1. WGeSi [I4mm], -1% biaxial strain in the (001) plane: DFT-PBEsol density of states N(E) averaged over approximately EF ± 0.2 eV 0.169 states/eV per atom, ⟨vF⟩ 5.074 10⁵ m/s, strain energy 4.807 meV per atom, mean in-plane stress (negative in compression) -5.017 GPa
2. FeF2 [P42/mnm], on the lattice of CoF2: DFT-PBEsol mean nearest-neighbour distance 1.967 Å, avg. NN distance at the Fe site (6 neighbors) 2.029 Å